First-principles data

When decohesion between adjacent (110) planes in BaZrO<sub>3</sub> (space group Pm-3m) (cubic perovskite, symmetric cleavage that splits one layer's atoms between the two halves, both faces O-terminated) is calculated with r²SCAN (remark: this cut was chosen for its relaxed work, and a flat one may break fewer bonds; on a k-mesh that may miss the band edges), the theoretical band gap (at a rigid opening of 1.4 Å) is 2.40 eV, the theoretical band gap (at a rigid opening of 1.9 Å) is 2.17 eV, the theoretical band gap (at a rigid opening of 2.6 Å) is 2.03 eV and the theoretical band gap (at a rigid opening of 3.6 Å) is 1.96 eV.